DFT results

Cr3Si-type V3Au (constrained to the V3Ga lattice) was studied in DFT-r2SCAN, where its mean distance to the closest neighbouring atom equals 2.447 Å and its average Au-site bond length (12 nearest neighbors) equals 2.657 Å.

LaScO2 (#166) (under an applied pressure of 12 GPa) was studied in PBEsol+U, where its cell volume per atom equals 17.3 A^3/atom.

NiSc2S4 (#12) was studied in rVV10 (remark: not the ground state), where its average Sc-site bond length (4 nearest neighbors) equals 2.544 Å.

ScAl2N3 (#187) (uniaxial [1-100] strain of -0.75%) was studied in WC, where its calculated electronic band gap equals 2.29 eV.

SrSn3S4 (#166) was studied in DFT (LDA), where its cell volume per atom equals 24.4 A^3/atom.

Within PET-OMat-S (machine-learned potential), WPtNi (#129) is found to have an elastic stiffness coefficient c44 of 96.64 GPa, a ν_H of 0.332, an aggregate compressional wave velocity V_P of 4.529 km/s, a transverse wave speed c_T in a polycrystalline solid of 2.272 km/s and a θ_D^el of 313.2 K.

WCrN (#129) was studied in DFT-PBEsol, where its elastic stiffness coefficient c33 equals 579.8 GPa, its elastic stiffness coefficient c44 equals 119.1 GPa, its ν_H equals 0.298, its aggregate compressional wave velocity V_P equals 6.527 km/s, its transverse wave speed c_T in a polycrystalline solid equals 3.502 km/s and its θ_D^el equals 532.4 K.

Pt7Ni2 (#162) (+0.8% equibiaxial strain in (11-20)) was studied in DFT-HSE06, where its calculated electronic band gap equals 0.00 eV.

Ga2AlAs2P (#8) was studied in GFN1-xTB (tight binding), where its cell volume per atom equals 22.7 A^3/atom.

MgCu2VTe4 (#121) was studied in PET-OMat-S (machine-learned potential), where its wavenumber of the lowest-lying optical phonon at the Brillouin zone centre (negative if imaginary) equals 49.53 1/cm.

Within GW (G0W0@r2SCAN), Cs2PdSe2 (#71) is found to have a calculated electronic band gap of 2.14 eV.

MgHg4Se4Te (#119) ((001) biaxial strain, ε_∥ = +3.6%, ε_⊥ = 0) was studied in PET-OMat-S (machine-learned potential) (remark: without LO-TO splitting), where its highest phonon wavenumber at q = 0 (without LO–TO splitting) equals 237 1/cm.

BaO (P63mc) was studied in DFT-PBEsol, where its cell volume per atom equals 23.7 A^3/atom.

Within SevenNet-0 (machine-learned potential), Ti3Mo2 (R-3m) is found to have a ΔE_f of -0.32 eV per atom.

Within DFT (LDA), NiGeF6 (#148) is found to have a total magnetic moment per atom of 0.25 μ_B/atom.

Within DFT (LDA), Cd2ScBiO6 (#146) is found to have a hole effective mass (harmonic mean over directions) of 2.406 m_0.